{"formula": "zincblende GaAs", "case": "titanium at an interstitial site (Tiᵢ), charge +2, spin 1, about C3v symmetry, nucleus: Ti with 4 Ga at 2.66 to 2.71 Å and 6 As at 2.79 to 2.87 Å, part of the defect and with the most spin", "xc": "PBEsol on HSE06 geometries", "Voronoi atomic spin population ρ [electrons]": 1.436}
{"formula": "added lanthanum atom in amorphous SiO₂ of low density", "case": "total cell charge 0, mean over cells of the lowest-energy site", "xc": "r²SCAN", "remark": "the glass is a bond-switching model", "Bader partial charge of lanthanum [e]": 2.12, "N↑ − N↓ [μB]": 1}
{"formula": "TiN", "sg": "Fm-3m", "case": "cleavage through a sheet of V on Ti sites in the (100) plane, 2.79 V per nm² or 1 per 4 primitive cells of the plane, neutral cell, cut between atomic planes 2.12 Å apart, with Ti and N outermost on both sides", "xc": "r²SCAN", "largest site magnetic moment with the two halves pulled rigidly apart by 2.2 Å [μB]": 1.66, "largest local moment μ_max in the unrelaxed, widely separated halves [μB]": 1.67}
{"formula": "amorphous 2:3:1 indium-gallium-zinc oxide", "case": "O atom (bonded to 2 In and 1 Ga; 3.68 Å from the defect) at interstitial H (charge -1; as a hydroxyl; nearest metals In at 2.6 Å, Ga at 2.6 Å, In at 2.7 Å, Ga at 2.8 Å and In at 2.8 Å)", "xc": "r²SCAN", "remark": "such values missed their lab check; a learned potential made the glass; metals trap two of the electrons, and in HSE06 such forms are almost never as stable as charge +1; includes a lasting rearrangement of the glass", "nuclear quadrupole coupling constant C_Q of ¹⁷O [MHz]": 5.47, "EFG asymmetry parameter η": 0.53}
{"formula": "cassiterite (SnO₂)", "case": "iridium incorporated on the tin sublattice (Ir_Sn), global-minimum configuration found for each charge state", "xc": "DD-r²SCAN", "remark": "not checked against measurements", "relaxation volume in charge state 0 [Å³]": -3.6}
{"formula": "interstitial Ir in a-SiOₓ with stoichiometry parameter x = 1.5", "case": "midgap Fermi level", "xc": "DD-PBE0 on r²SCAN geometries", "remark": "not checked against measurements; the glass is a bond-switching model; no lower charge was tried", "preferred charge state [e]": 0.00}
{"formula": "amorphous In-Ga oxide (In:Ga = 1:1)", "case": "Ga atom (bonded to 5 O; 2.59 Å from the defect) at interstitial H (charge -1; as a hydroxyl; nearest metals Ga at 2.6 Å, In at 2.7 Å, In at 2.9 Å, In at 2.9 Å and Ga at 2.9 Å)", "xc": "HSE06 on r²SCAN geometries", "remark": "such values missed their lab check; a learned potential made the glass; metals trap two of the electrons, and in HSE06 such forms are almost never as stable as charge +1", "⁷¹Ga quadrupole coupling constant (C_Q) [MHz]": -9.9}
{"formula": "near-interface oxygen vacancy in a-Al₂O₃/a-SiO₂", "case": "3-coordinated site (all Al) in amorphous Al₂O₃, 3.2 Å away from interface 2", "xc": "TASK", "remark": "one site in one model; a metastable level in HSE06; not converged with the cell's size; the same calculation in HSE06 missed its lab check", "ε(+1/0) − E_VBM, a-Al₂O₃ [eV]": 2.90}
{"formula": "wurtzite GaN", "sg": "P63mc", "case": "Pb on Ga's site, charge 0, spin 1/2, about C3v symmetry, nucleus: Ga with 4 N at 1.92 to 1.96 Å, 3.96 Å from the atom with the most spin, mean of 6 alike", "xc": "HSE", "remark": "the isotropic part lacks core polarization", "⁶⁹Ga isotropic hyperfine coupling [MHz]": -18.3, "axial hyperfine coupling constant b of ⁶⁹Ga (with A∥ = a + 2b) [MHz]": 0.43}
{"formula": "amorphous In₂O₃", "case": "O atom (of a hydroxyl; neighbours In at 2.19 Å (which has 5 O), In at 2.31 Å (6 O), In at 2.47 Å (5 O); H at 0.974 Å; 0.97 Å from the defect) at interstitial H (charge +1; as a hydroxyl; nearest metals In at 2.6 Å, In at 2.7 Å, In at 3.1 Å, In at 3.3 Å and In at 3.4 Å), spectrum broadened by 1 eV, photon energies calibrated using the experimental ZnO peak", "xc": "LAK with a full core hole on r²SCAN geometries", "remark": "not checked against measurements; a learned potential made the glass; includes a lasting rearrangement of the glass", "peak absorption cross section at the oxygen K edge (1st peak out of 3) [Mb]": 1.13, "oxygen K-edge photoabsorption cross section at peak 2 of 3 [Mb]": 1.02, "O K-edge absorption cross section at the 3rd of 3 peaks [Mb]": 0.41}
{"formula": "α-quartz SiO₂", "case": "carbon-lithium pair (C_Si–Liᵢ), global-minimum configuration found for each charge state", "xc": "DD-r²SCAN", "remark": "not checked against measurements", "relaxation volume in charge state 0 [Å³]": 0.8}
{"formula": "Si2N2O", "sg": "Cmc21", "case": "N on O's site, net spin 2 μB at charge +1 and 1 μB at charge 0, in a metastable form at charge 0", "xc": "DD-r²SCAN", "(+1/0) CTL above the VBM [eV]": 1.14, "(+1/0) CTL below the CBM [eV]": 6.90}
{"formula": "rhombohedral LaAlO₃", "sg": "No. 167", "case": "rhodium incorporated on the lanthanum sublattice (Rh_La)", "xc": "r²SCAN", "nearest-neighbour Rh–O distance, charge state -2 [Å]": 2.31, "off-center distance of the Rh dopant, charge state -2 [Å]": 0.54, "nearest-neighbour Rh–O distance, charge state -3 [Å]": 2.40, "off-center distance of the Rh dopant, charge state -3 [Å]": 0.48}
{"formula": "amorphous indium zinc oxide with an atomic In:Zn ratio of 1:1", "case": "O atom (bonded to 1 In and 2 Zn; 3.03 Å from the defect) at interstitial H (charge +1; as a hydroxyl; nearest metals Zn at 2.3 Å, Zn at 2.3 Å, Zn at 2.6 Å, Zn at 2.9 Å and In at 3.0 Å)", "xc": "HSE06 on r²SCAN geometries", "remark": "such values missed their lab check; a learned potential made the glass", "nuclear quadrupole coupling constant C_Q of ¹⁷O [MHz]": 3.62}
{"formula": "amorphous 1:3:2 indium-gallium-zinc oxide", "case": "O atom (bonded to 1 In, 1 Ga and 1 Zn; to 1 In and 2 Ga without the defect; 3.28 Å from the defect) at interstitial H (charge -1; as a hydroxyl; nearest metals Ga at 2.4 Å, Ga at 2.7 Å, Ga at 2.7 Å, Zn at 2.7 Å and Zn at 2.7 Å)", "xc": "r²SCAN", "remark": "not checked against measurements; a learned potential made the glass; metals trap two of the electrons, and in HSE06 such forms are almost never as stable as charge +1; includes a lasting rearrangement of the glass; without the cell's charged background, about 0.2 eV higher per unit of positive charge; with the core hole its sign may differ", "O 1s binding energy shift in the initial-state approximation, relative to the O mean in the pristine film [eV]": -0.45, "initial-state O 1s core-level shift (CLS) from the same atom's binding energy in the pristine structure [eV]": -0.78}
{"formula": "bare ZnO(101̄0) in the wurtzite structure", "case": "ordered monolayer of the carboxylic acid C12H24O3 (R-COOH → RCOO* + H*, R = 11-hydroxyundecyl, H* on a surface anion)", "xc": "optB88-vdW on rev-vdW-DF2 geometries", "remark": "this kind of calculation missed its lab check", "molecular areal density of lowest energy per molecule (candidates 2.98, 3.98 and 4.47) [molecules/nm²]": 2.98}
{"formula": "HfSiO₄", "sg": "No. 141", "case": "phosphorus-titanium pair (P_Si–Ti_Hf), charge -3, spin 1, about C1 symmetry, nucleus: Si with 4 O at 1.60 to 1.63 Å, 3.49 Å from the atom with the most spin", "xc": "r²SCAN on HSE06 geometries", "remark": "the isotropic part lacks core polarization", "Si-29 contact hyperfine constant [MHz]": -5.47, "b(²⁹Si) (A∥ = a + 2b) [MHz]": -0.37}
{"formula": "amorphous In-Zn oxide (In:Zn = 1:2)", "case": "In atom (bonded to 5 O; to 6 O without the defect; 2.81 Å from the defect) at interstitial H (charge +1; as a hydroxyl; nearest metals Zn at 2.5 Å, Zn at 2.5 Å, Zn at 2.7 Å, Zn at 2.7 Å and In at 2.8 Å)", "xc": "r²SCAN", "remark": "such values missed their lab check, which had only other elements; a learned potential made the glass; the sign means little, as η is near 1", "nuclear quadrupole interaction constant C_Q(¹¹⁵In) [MHz]": 298, "EFG asymmetry parameter η": 0.92}
{"formula": "chlorinated rutile TiO₂(110) surface with 2.6 terminal and 2.6 bridging Cl atoms per nm²", "case": "etch step *TiCl2 + *O + HF(g) + H2O(g) → *TiCl2-F + *O-H + H2O(g), where F is shared with Ti (HF splitting its H-F bond over TiCl2 and O, with H2O as the proton's relay), before the step, one Ti at the site has bonded neighbors O at 1.83, 1.84, 1.96, 2.01 Å and Cl at 2.47, 2.50 Å, simulation cell area 1.15 nm²", "xc": "r²SCAN+rVV10", "remark": "includes the strain of a crowded layer; sensitive to the slab's thickness; the saddle covers only a later part of the step", "QTAIM charge of the reacting Ti atom in the transition state [e]": 2.32, "QTAIM charge of the reacting F atom in the transition state [e]": -0.75}
{"formula": "aqueous conversion of [VOF(OH)(H2O)3] (distorted octahedral, doublet) to [VOF(OH)(H2O)2] (trigonal bipyramidal, doublet)", "case": "balancing H2O in the liquid state", "xc": "LC-ωPBE-D3(BJ)/SMD//B3LYP-D4 with no outer waters", "remark": "not checked against measurements", "standard Gibbs free energy change at 25 °C [kJ/mol]": -21.0}
{"formula": "SiH(CH₃)₂* → Si(CH₃)₂* + H* on Pt(111)", "xc": "harmonic transition-state theory on optB88-vdW//rev-vdW-DF2", "remark": "the same calculation in rev-vdW-DF2 missed its lab check on barriers; no saddle was found on the path", "log10(k1/s⁻¹), forward step, T = 200 °C": 13.0, "log10(k1/s⁻¹), forward step, T = 300 °C": 13.1, "log10(k1/s⁻¹), forward step, T = 400 °C": 13.1, "log10 of the reverse rate constant in s⁻¹ at 300 °C, per site at unit coverages": 4.1}
{"formula": "clean Si(001)-2×1 whose outermost atomic layer is As", "case": "neutral Al atom on Si's site, lateral cell area of 2.36 nm²", "xc": "HSE06-D3(BJ)//r²SCAN+rVV10", "remark": "r2SCAN+rVV10 missed its lab check; its electronic state is in doubt", "ΔE_seg (L9 → L2), <0 favourable [eV]": -0.86, "segregation energy from layer 9 to layer 3 (between dimer rows), negative if favorable [eV]": -0.35, "energy of the atom in the fourth layer between the dimer rows relative to the ninth layer [eV]": -0.17, "E_seg(9→4), site below a dimer row, negative = favourable [eV]": 0.16, "E(layer 6) − E(layer 9) [eV]": -0.03}
{"formula": "an O vacancy near the interface of amorphous SiO2 on β-Ga2O3(-201)", "case": "0.9 Å into the β-Ga2O3 from interface 2, at a site bonded to 3 Ga", "xc": "r²SCAN", "remark": "one site in one model; shallow levels aren't counted", "most stable charge state q with Fermi level at the valence-band maximum of β-Ga₂O₃ [e]": 2, "stable defect charge with Fermi energy at the conduction band bottom of β-Ga₂O₃ [e]": 0.00}
{"formula": "interstitial H near the HfSiO₄/Si(001) interface", "case": "0.1 Å into the amorphous HfSiO4 from interface 2, the lower (001) face of Si against HfSiO4, bonded to 2 Si at charge +1, bonded to 1 Si at charge -1", "xc": "HSE", "remark": "one site in one model; a metastable level; this method missed its lab check", "(+1/0) charge transition level above the Si VBM [eV]": 0.78, "separation of the Si conduction-band bottom from the +1/0 charge-state transition level, E_CBM − ε [eV]": 0.35, "ε(+1/0) − E_VBM, a-HfSiO₄ [eV]": 4.11, "thermodynamic transition level (+1/0), energy below the conduction band minimum of amorphous HfSiO₄ [eV]": 1.79, "(0/-1) charge transition level above the Si VBM [eV]": 0.69, "separation of the Si conduction-band bottom from the 0/-1 charge-state transition level, E_CBM − ε [eV]": 0.43}
{"formula": "diamond cubic Si", "sg": "Fd-3m", "case": "Pt on Si's site next to interstitial Na, charge 0, spin 1/2, about C1 symmetry, nucleus: Si with 3 Si at 2.28 to 2.50 Å, 1 Pt at 2.37 Å and 1 Na at 2.56 Å, 2.37 Å from the atom with the most spin", "xc": "PBEsol on HSE06 geometries", "remark": "the ground state is unsure; the isotropic part lacks core polarization", "Si-29 contact hyperfine constant [MHz]": -19.9, "b(²⁹Si) (A∥ = a + 2b) [MHz]": -4.01}
{"formula": "α-Ga2O3 (R-3c) with Al on 3.12% of the Ga sites (1.3×10²¹ cm⁻³)", "case": "periodic array of neutral dopants, at the undoped r2SCAN lattice, no spin-orbit coupling", "xc": "HSE06 on r²SCAN geometries", "remark": "this method missed its lab check", "calculated change in Eg with doping (host-like valence edge to host-like conduction edge) [eV]": 0.027}
{"formula": "SiH₃ adsorbed on Si-terminated PtSi(011) (axes b < a < c) precovered with 5.1 F per nm²", "case": "lateral cell area: 1.58 nm²", "xc": "optB88-vdW//rev-vdW-DF2", "remark": "the same calculation in rev-vdW-DF2 missed its lab check on clean surfaces", "formation energy ΔEf with respect to gaseous SiH₄ and H₂ [eV]": -0.40, "adsorption energy penalty vs. the clean surface (positive = weaker binding) [eV]": 0.51}
{"formula": "reaction Mo(N(CH3)2)4* → Mo(CH3NCH2)(N(CH3)2)3* + H* on Si-terminated tetragonal MoSi2(112) precovered with 4.8 H per nm²", "case": "lateral cell area: 1.65 nm²", "xc": "harmonic transition-state theory on RPBE//rev-vdW-DF2", "remark": "the surface itself rearranges; may be too fast, as any rise to the separated fragments isn't counted", "log10(k1/s⁻¹), forward step, T = 200 °C": 3.0, "log10(k1/s⁻¹), forward step, T = 300 °C": 4.8, "log10(k1/s⁻¹), forward step, T = 400 °C": 6.1}
{"formula": "bare Ru(0001)", "case": "band of the up-and-down vibration of H bonded to three Ru (2 modes per cell) at the reacting site after the step H2 → H* + H* (H2 dissociates at a bond to H), 1.0 nm² cell", "xc": "r²SCAN+rVV10", "remark": "not checked against measurements; the product may have lower forms", "IR intensity per cell with the field normal to the surface [km/mol]": 0.5}
{"formula": "CH₃OH* → CH₂OH* + H* on Mo(110) precovered with 4.5 N(CH₃)₂/nm²", "case": "lateral cell area: 1.12 nm²", "xc": "optB88-vdW//rev-vdW-DF2", "remark": "the same calculation in rev-vdW-DF2 missed its lab check on clean surfaces' barriers; the layer rearranges into a higher form than its reference, and a lower one may exist", "Ea from the adsorbed reactant [eV]": 0.73, "ETS − E(separately adsorbed products) [eV]": 1.08, "apparent activation energy relative to the gas-phase reactant [eV]": 0.35}
{"formula": "interstitial Ir in amorphous AlN", "case": "total cell charge +1, mean over cells of the lowest-energy site", "xc": "r²SCAN", "remark": "this method missed its lab check; a learned potential made the glass", "distance from Ir to its nearest neighbor [Å]": 2.00}
{"formula": "rearranged form of bare monoclinic HfO2(001), then modified (added HCl: 11.4 per nm²)", "case": "recoil ejection of H2O from the surface, 1.796 eV center-of-mass recoil of H₂O along the outward normal, with its O atom 2.31 Å below the highest atom and 1 O-Hf bond to the substrate, cell area 1.06 nm², T = 0 K, one trajectory", "xc": "r²SCAN molecular dynamics", "remark": "may be off, as the trajectory didn't conserve energy well", "upward displacement of the H₂O after 11.8 fs [Å]": 0.51, "upward displacement of the H₂O after 25.3 fs [Å]": 1.04, "upward displacement of the H₂O after 40.3 fs [Å]": 1.52, "upward displacement of the H₂O after 59.8 fs [Å]": 2.02, "upward displacement of the H₂O after 85.3 fs [Å]": 2.51, "upward displacement of the H₂O after 119.8 fs [Å]": 3.02}